Calculated properties

| crystal | space group | case | method | work function [eV] |
|---|---|---|---|---|
| La5Sn3C | P63/mcm | (11-22) face | r²SCAN | 3.11 |
| La5NSe4 | C2/m | (11-1) surface | r²SCAN | 2.40 |
| LaEuN3 | Cmcm | (100) surface | r²SCAN | 2.33 |
| Zr5Pt2In4 | Pbam | (201) surface | r²SCAN | 3.52 |
| MnAl | P-1 | (100) face | r²SCAN | 4.25 |
| Ba13Au14As14 | P-3 | (11-21) surface | r²SCAN | 3.51 |
| Pt2CuB | Pnma | (102) surface | r²SCAN | 5.16 |
| Co2Ni3Be4Si2 | Immm | (100) surface | r²SCAN | 4.86 |